With rev-vdW-DF2, we obtain for the band of the twist of SiH2 bonded to two O (one mode per cell) at the reacting site after the step O-SiH2I* + H2O → O-SiH2(OH)* + HI (earlier: SiH2I2 binds at O-H and loses I as HI) on α-cristobalite SiO2(101) with 4.9 single silanols per nm² (1.6 nm² cell) (remark: not checked against measurements; the product may have lower forms) an infrared band strength per cell for out-of-plane polarisation of 3.0 km/mol.